Formula & Symmetry & Case & Method & Remark & Result & experiment \\
\hline
gamma-TeO$_{2}$ (100) & P2$_{1}$2$_{1}$2$_{1}$ & film 8.6 angstroms in thickness & SG4 & doubtful: it includes the strain energy of another functional's geometry & specific surface energy 0.43 J/m^2 & - \\
CuI & P-3m1 & sheet, 3 layers & HSE06+D3 & - & calculated direct band gap 3.076 eV & bulk CuI (γ, F-43m): band gap 3.1 eV (direct) \\
Ba2La4As3N2 & I4/mmm & - & HISS & - & calculated E$_{g}$ 0.00 eV & - \\
TiGe$_{2}$ & P6$_{2}$22 & - & HSE06 & - & density of states within about 0.2 eV of the Fermi energy 0.361 states/eV per atom & - \\
VSnS$_{2}$Se$_{2}$ & P$\bar{3}$m1 & - & HSE06+D3(BJ) & - & density of states within about 0.4 eV of the Fermi energy 0.117 states/eV per atom; spin polarization near the Fermi level 88.40 %; largest on-site spin moment 1.304 μB & - \\
Hf2Nb2CN3 & P2/m & neutral B interstitial, 32-atom cell & r²SCAN & - & maximum host-atom displacement 1.458 Å & - \\
Ba$_{2}$PdZn$_{3}$Ga$_{4}$ & P$\bar{4}$m2 & V$_{\mathrm{Ba}}$[0], 30-atom host supercell & PBEsol & - & density of states within about 0.4 eV of the Fermi energy 0.469 states/eV per atom & - \\
CuNi$_{2}$GeO$_{6}$ & R3 & V$_{\mathrm{Ni}}$[0] (site 1 of 2), 40-atom host supercell & HSE06 & doubtful: the cells may be in different spin or electronic states, so their differences needn't come from the stated change & spin polarization near the Fermi level -8.85 %; total spin magnetic moment of the cell 10 μB & - \\
PtS & P42/m & Ru substituting for Pt (site 3 of 3), 6.25% Ru & LDA & - & calculated E$_{LUMO}$ − E$_{HOMO}$ 0.000 eV & - \\
NiAu$_{3}$As$_{8}$ & R$\bar{3}$ & V$_{\mathrm{Au}}$[0], 24-atom supercell, elemental reference states & PET-OMAD-S (machine-learned potential) & - & energy of formation 1.63 eV & - \\
K$_{2}$AgCoH$_{6}$ & P$\bar{3}$m1 & - & PBEsol & - & elastic stiffness coefficient c$_{33}$ 145.3 GPa; elastic stiffness coefficient c$_{44}$ 5.73 GPa; polycrystalline Poisson's ratio ν (Hill average) 0.268; aggregate compressional wave velocity V$_{P}$ 3.828 km s⁻¹; polycrystalline transverse sound velocity 2.154 km s⁻¹; Debye characteristic temperature from elastic data 298.9 K & - \\
La$_{3}$FeC$_{3}$ (001) & Cmcm & film 13.6 angstroms in thickness & HSE12s & - & total magnetic moment per atom 0.30 μB per atom & - \\
U$_{2}$PdS$_{4}$ & Fdd2 & H$_{\mathrm{i}}$[0], 28-atom host supercell & PBEsol & - & maximum host-atom displacement 0.132 Å & - \\
Au$_{3}$Ag$_{7}$Zn & P3 & - & r²SCAN & doubtful & density of states within about 0.4 eV of the Fermi energy 0.239 states/eV per atom & - \\
VMoO$_{5}$ & P4/n & Au$_{\mathrm{Mo}}$, 1 in every 4 substituted & r²SCAN & doubtful: it includes the strain energy of another functional's geometry & ΔE$_{sub}$ 7.49 eV & - \\
Mg$_{3}$Al$_{2}$GeO$_{8}$ & Cm & V$_{\mathrm{O}}$[0] (site 6 of 8), 28-atom supercell, elemental reference states & r²SCAN & - & energy of formation 7.10 eV & - \\
WO$_{2}$ & Fm$\bar{3}$m & - & rVV10 & doubtful: it includes the strain energy of another functional's geometry & enthalpy of formation -1.60 eV atom⁻¹ & WO2 (P21/c): formation enthalpy -589.5 kJ/mol (298.15 K) \\
Cu$_{2}$SiS$_{2}$Se (010) & Imm2 & film 22.0 angstroms in thickness & HSE06 & - & CBM depth below vacuum 3.87 eV & - \\
Ti$_{3}$CrCN$_{3}$ & R3m & Sn$_{\mathrm{Ti}}$ (site 1 of 3), 16.7% Sn doping & PBEsol & - & cell length a 3.021 Å; c 29.21 Å; average nearest-neighbor distance at the 6-coordinate dopant site 2.247 Å; relative change in volume per atom 4.435 % & - \\
ordered In$_{0.4}$Ga$_{0.6}$P$_{0.8}$As$_{0.2}$ & Imm2 & P$_{\mathrm{i}}$[0], 30-atom supercell, elemental reference states & mBEEF & doubtful: it includes the strain energy of another functional's geometry & energy of formation 3.09 eV & - \\
HfPtAl & P31m & neutral Al vacancy, 27-atom cell, from the pure elements & SCAN+rVV10 & doubtful: it includes the strain energy of another functional's geometry & energy of formation 3.02 eV & - \\
Ta$_{2}$FeB$_{2}$ & P4/mbm & V$_{\mathrm{Fe}}$[0], 30-atom host supercell & PBEsol+DMFT & - & max. long-lived d moment (PM state) 1.374 μB; largest instantaneous d-electron local moment 2.066 μB & - \\
Sb$_{2}$Se$_{2}$Te & R3m & Br$_{\mathrm{Te}}$, 1 in every 7 substituted & MACE-MPA-0+D3(BJ) (machine-learned potential) & - & ΔE$_{sub}$ -0.69 eV & - \\
Ag$_{3}$AsO$_{3}$ & R3c & - & PBEsol & - & CBM effective mass 1.15 m₀ & - \\
Rh4Pt & I4/m & (110) surface, 8.5 Å film & r²SCAN & - & work function φ 4.67 eV & - \\
Cs$_{3}$RhF$_{6}$ & R$\bar{3}$ & - & BLYP & - & calculated width of the largest electronic gap close to E$_{F}$ 2.290 eV; calculated E$_{LUMO}$ − E$_{HOMO}$ 2.290 eV & - \\
KPrS$_{2}$ & R$\bar{3}$m & - & TM & - & density of states within about 0.4 eV of the Fermi energy 1.073 states/eV per atom; spin polarization near the Fermi level 100 %; largest on-site spin moment 1.903 μB & - \\
LaNiCu2 & R3m & (11-20) surface, 8.2 Å film & r²SCAN & - & specific surface energy 1.33 J/m^2 & - \\
Hf$_{2}$NbAl & P4/mmm & V$_{\mathrm{Al}}$[0], 32-atom host supercell & EV93 & - & density of states within about 0.4 eV of the Fermi energy 0.974 states/eV per atom & - \\
ordered W$_{1.5}$Mo$_{0.5}$CuAl$_{5}$ & P4/mmm & - & HSE06 & - & density of states within about 0.4 eV of the Fermi energy 0.079 states/eV per atom & - \\
Y$_{3}$CBi (10$\bar{1}$0) & P6$_{3}$/mmc & film 5.8 angstroms in thickness & LDA & - & work function φ 3.06 eV & - \\
Ti$_{3}$Ni$_{2}$Pt$_{2}$Bi$_{4}$ & C2 & - & HSE06 & - & average volume per atom 20.9 A^3/atom & - \\